PBE0-D3(BJ) on r²SCAN+rVV10 geometries predicts that the reaction Si-O + HBr → Si-Br + H-O of one molecule with one Si-O bond in amorphous SiO2 with one OH group to six Si (modelled as Si36O75H6) (at the bond with the lowest transition state found) (remark: barely checked against measurements; the glass is a bond-switching model; probably about 0.2 eV too low, to judge by coupled cluster on molecules; a higher saddle may lie on the way) has an ETS − E(lowest state of the molecule beside the bond) of 1.11 eV. r²SCAN+rVV10 gives the reaction Si-O + H2S → Si-SH + H-O of one molecule with one Si-O bond in fluorine-doped silicate glass (SiOF) with 7 at% F (Si36F8O68 supercell) (at one 1.62 Å bond picked for a low transition state, with the attacked Si bonded to 1 F and 3 O, and the leaving O to 2 Si at an angle of 122° to the bond, in the product) (remark: the glass is a bond-switching model) a distance between the attacked Si and the leaving O of 2.17 Å, a distance between the attacked Si and the S of the molecule of 2.12 Å, a S(molecule)–H(transferred) distance of 2.69 Å and a leaving O–transferred H separation of 0.97 Å. DFT-r2SCAN gives Hf diffusing by the vacancy mechanism in cobalt disilicide (CoSi2) (space group Fm-3m, cubic) (starting from an Hf_Co–V_Co pair, whose minimum-energy arrangement puts Hf on the Si sublattice) (remark: this method missed its lab check; a structure wasn't relaxed in its final electronic state; an upper bound) an activation energy of diffusion at a fixed vacancy concentration of 1.66 eV. DFT-r2SCAN gives polar orthorhombic (Pca21) ZrO2 with Ca on 3.12% of the cation sites and W on 3.12% of the cation sites (stress-free, one quasi-random Zr30CaWO64 cell) (remark: not checked against measurements) a direction-averaged optical permittivity of 5.05. DFT-r2SCAN predicts that a Zn atom (bonded to 4 O; 3.22 Å from the defect) (the lower in shift of 2 such) at an O vacancy (charge 0; the missing O was bonded to 2 In and 2 Zn; nearest metals In at 1.7 Å, Zn at 2.1 Å, Zn at 2.4 Å, In at 2.6 Å and Zn at 3.2 Å) in amorphous indium-zinc oxide (1:2 In:Zn) (remark: not checked against measurements; a learned potential made the glass; it may ionize in a larger cell; with the core hole its sign may differ) has an initial-state contribution to the Zn 1s binding energy shift from the average over Zn atoms in the defect-free film of 0.18 eV and an initial-state ΔBE(Zn 1s) vs. the same atom without the defect of -0.01 eV. r²SCAN on HSE06 geometries predicts that a substitutional In atom next to a substitutional Au atom (InSi–AuSi) in diamond cubic silicon (space group Fd-3m, cubic) (charge -1, spin 1/2, about Cs symmetry, nucleus: Si with 3 Si at 2.33 to 2.36 Å and 1 In at 2.54 Å, 4.57 Å from the atom with the most spin, mean of 2 alike) (remark: the isotropic part lacks core polarization) has an isotropic part of the ²⁹Si hyperfine tensor of -12.7 MHz and a silicon-29 dipolar hyperfine coupling constant (A∥ − A_iso)/2 of -4.10 MHz. r²SCAN on r²SCAN+rVV10 geometries predicts that a free-standing (101) film of 6 cation layers cut from tetragonal (P42/nmc) ZrO2 (indexed on a 3.6 × 3.6 × 5.2 Å cell, with 2 H2O taken up on each face, doped with 1 La for Zr and 1 interstitial H per 45 Å² cell, dopants in the outermost cation layer) (remark: not checked against measurements; includes a lasting rearrangement of the host) has a solution energy relative to hexagonal La2O3, H2O and monoclinic ZrO2 of -1.514 eV per La. PW6B95-D3(BJ)//ωB97X-D3(BJ) gives an intermediate of the gas-phase insertion AlCl3 + GeH2 → Al(GeH2Cl)Cl2 (singlet, with both the old and the new bonds) (remark: not checked against measurements) a ΔH(298 K) relative to separated reactants of -124.1 kJ/mol. HSE06 on r²SCAN geometries predicts that a Ga atom (bonded to 4 O; to 5 O without the defect; 2.95 Å from the defect) at an O vacancy holding one H (charge -1; as H on metal; the missing O was bonded to 1 In and 2 Ga; nearest metals Ga at 1.7 Å, In at 2.0 Å, Ga at 3.0 Å, Ga at 3.5 Å and Ga at 3.5 Å) in amorphous indium-gallium oxide (1:1 In:Ga) (remark: such values missed their lab check; a learned potential made the glass; it may ionize in a larger cell; metals trap two of the electrons, and in HSE06 such forms are almost never as stable as charge +1; includes a lasting rearrangement of the glass) has a ⁷¹Ga quadrupolar coupling constant C_Q of -10.5 MHz. r²SCAN on HSE06 geometries predicts that a Mg-for-Al substitution next to a C-for-N substitution (MgAl–CN) in wurtzite aluminum nitride (charge +1, spin 1/2, about C1 symmetry, nucleus: Al with 3 N at 1.86 to 1.88 Å and 1 C at 1.93 Å, 1.93 Å from the atom with the most spin) (remark: this charge is never the stable one) has a ²⁷Al nuclear quadrupole coupling constant (NQCC) of 5.28 MHz and a net spin within the atom's Voronoi cell of 0.004 electrons. DFT-r2SCAN predicts that CdPt2Ca2 (space group Immm, orthorhombic) (remark: not checked against measurements) has a contribution of open sheets to the total Fermi surface area of 75 % and a contribution of closed electron sheets to the total Fermi surface area of 25 %. r²SCAN+rVV10 predicts that a top Hf atom (originally bonded to 6 F) carrying 3 NMe2 (the surface has 3 F fewer) on amorphous-state HfOF2 (surface unit cell of 1.39 nm²) (remark: one site of one small amorphous model) has a Bader charge on Hf of 2.66 e, a combined Bader charge of the ligands of -1.59 e, a displacement of the Hf atom away from the surface of -0.03 Å, a shortest bond distance from the Hf atom to the surface of 2.04 Å and a CN of Hf to the surface (remaining bonds, excluding ligands) of 2. transition-state theory on ωB97M-V//r²SCAN+rVV10 with a CCSD(T) cluster correction predicts that the etch step (*N)2(*NH)Si(NH2) + HI(g) → (*N)2(*NH)SiI + NH3(g) (HI replacing NH2) on β-Si3N4(0001) with surface densities of 6.0 NH2/nm² and 6.0 NH/nm² (surface unit cell of 1.50 nm²) (remark: r2SCAN+rVV10 missed its lab check on barriers; a higher saddle may lie on the way; the saddle covers only a later part of the step; the saddle may be that of another motion) has a log10 of the rate constant (s⁻¹) from the adsorbed state at 25 °C of -20.4, a log10 of the rate constant (s⁻¹) from the adsorbed state at 250 °C of -5.7 and a log10 of the rate constant (s⁻¹) from the adsorbed state at 600 °C of 2.2. r²SCAN on r²SCAN+rVV10 geometries predicts that the reaction Y-O + H2 → Y-H + H-O of one molecule with one Y-O bond in Y2O3 with an amorphous structure (local geometry of one bond selected for a low transition state: length 2.32 Å, Y–O–Y angles involving it 96° and 131°, 6 O nearest neighbours at the attacked Y, 3 Y at the leaving O) (remark: barely checked against measurements; a learned potential made the glass; other bonds change too; probably about 0.2 eV too low, to judge by coupled cluster on molecules; the search is unsure in glasses with a metal) has an ETS (vs. free gas + empty glass) of 0.37 eV. r²SCAN ΔSCF on r²SCAN+rVV10 geometries predicts that a surface Ti atom (bonded to 2 H and 11 Ti; 0.3 Å below the adsorbate-free surface's top heavy atom) beside reacted SiMe3(NHSiMe3) (split into C6H12NSi2 (on Ti) and 7 × H (on Ti)) on bare Ti(0001) (coverage 0.84 per nm²) (remark: its lab check passed, but had no case like this; other products may be lower) has a Ti 2p3/2 binding energy (referenced to the Fermi level, calibrated to one measured line) of 453.29 eV, a titanium 2p3/2 core-electron binding energy shift (ΔCEBE) from the same level in the substrate of -0.43 eV, an initial-state Ti 2p3/2 chemical shift referenced to the substrate signal of -0.46 eV and a core-hole screening contribution to the Ti 2p3/2 BE shift relative to the substrate signal of 0.03 eV. DFT-HSE06 predicts that a Nb-for-Hf substitution next to a Ba-for-Hf substitution (NbHf–BaHf) in baddeleyite-type hafnium oxide (charge 0, spin 1/2, about C1 symmetry, nucleus: O with 1 O at 2.04 Å and 4 Hf at 2.13 to 2.77 Å, with the most spin) (remark: this charge is never the stable one) has a ¹⁷O hyperfine coupling (Axx + Ayy + Azz)/3 of -82.9 MHz, an anisotropic part b of the ¹⁷O hyperfine interaction (A∥ = a_iso + 2b) of -87.7 MHz, a nuclear quadrupole coupling constant of ¹⁷O of -7.50 MHz, a ηQ of 0.11, a net spin within the atom's Voronoi cell of 0.532 electrons and a s-projected spin magnetization within the atom's PAW sphere of 0.014 electrons. HISS gives a Cd-for-In substitution (CdIn) in bixbyite indium oxide (space group Ia-3, cubic) (on In bonded to 6 O at 2.19 Å on average, magnetization 2 μB per cell at charge +1 and 1 μB per cell at charge 0) (remark: the same atoms are lower as another defect) a ΔQ (+1/0) of 4.25 amu^½ Å and a maximum atomic displacement between charge states +1 and 0 of 0.23 Å. r²SCAN+rVV10 predicts that Sr5Ti4O13:Hf (Ruddlesden-Popper structure, 1 Hf in place of Ti per 2 f.u.) (C2 crystal, free of mechanical stress) (remark: not checked against measurements) has an O-projected weight of the valence band edge of 0.98 and a proportion of the conduction band edge derived from titanium states of 0.95. r²SCAN+rVV10 on r²SCAN geometries predicts that the recoil ejection of SiO(CH3) from the surface of (101) face of α-cristobalite SiO2 with 4.9 OCH3 per square nanometre (entire SiO(CH3) fragment knocked perpendicularly away from the surface, initially held by 3 Si–O bonds with its Si atom 3.33 Å lower than the highest atom, lateral cell area 1.63 nm², 0 K) (remark: not checked against measurements) has a neutral SiO(CH3) removal energy at frozen geometry of 16.27 eV. PBEsol ΔSCF on r²SCAN+rVV10 geometries predicts that a surface O atom (bonded to H and La, and to Al of the adsorbate; 0.2 Å above the adsorbate-free surface's top heavy atom) beside the adsorbed product of the step O-H* + O-AlMe2* → (O)2AlMe* + CH4 (earlier: AlMe3 monomer binds at O-H and loses Me as CH4) on hydroxylated (0001) surface of hexagonal La2O3 with 10.0 OH groups per nm² (adsorbate coverage of 0.83 per nm²) (remark: its lab check passed, but had no case like this; one of several forms of this termination; the surface is metastable, as it has a lower form; the product may have lower forms; a little less sure, as it converged slowly) has an O 1s binding energy (referenced to the vacuum level of the adsorbate-free surface, calibrated to one measured line) of 535.35 eV. DFT-HSE06 gives a germanium vacancy close to the Ge(001)/HfO2 interface (Ge side of interface 1 (upper Ge(001) face adjoining HfO2), depth 7.5 Å, site with 4 Ge neighbors) (remark: one site in one model) a net spin magnetic moment in charge state +1 of 1 μ_B, a minimum Ge–Ge distance across the vacancy (q = +1) of 3.30 Å and a largest atomic Hirshfeld spin population, on Ge, charge state +1 of 0.36 μ_B. r²SCAN with semicore states gives a Ga atom (bonded to 5 O at 1.82 to 2.28 Å) in glassy Ga2O3 (non-defective cell, melt-quench realization 6) (remark: such values missed their lab check; a learned potential made the glass) a ⁷¹Ga quadrupolar coupling constant C_Q of 20.8 MHz. r²SCAN with semicore states predicts that an O atom (bonded to 3 In at 2.05 to 2.08 Å) in In-Ga-Zn oxide (amorphous, 2:1:3 metal atomic ratio) (non-defective cell, melt-quench realization 5) (remark: such values missed their lab check; a learned potential made the glass) has a C_Q (e²qQ/h) of ¹⁷O of 5.75 MHz. RPBE//rev-vdW-DF2 predicts that the reaction SiH3CH3* → CH3* + SiH3* on Si-terminated NbSi2(10-12) precovered with 7.8 CH3 per nm² (1.53 nm² cell) (remark: the barrier may be far too high, as the path may not begin at the reactant's lowest pose; the surface itself rearranges; the layer rearranges into a higher form than its reference, and a lower one may exist; may include a further rebuilding of the surface; only an estimate, as no saddle converged) has an apparent activation barrier, referenced to the gas-phase reactant of 2.50 eV.